First-principles data

compound  case  method  remark  sum of the two in-plane components of the infrared intensity per cell [km/mol]
amorphous SiO2 with 4.1 OH/nm²  band of the skeletal bend at N bonded to two C and Hf (mixed with the skeletal bend at Hf bonded to two N and two O; one mode per cell) at the reacting site before the step (O)2Hf(NEtMe)2* + H2O → (O)2Hf(NEtMe)(OH)* + HNEtMe (earlier: Hf(NEtMe)4 binds at O-H and loses NEtMe as HNEtMe, then the grafted group loses NEtMe as HNEtMe to another O-H), A_cell = 1.5 nm²  PBEsol  not checked against measurements; one small patch, and a learned potential made the glass; rough, from few k-points  5.7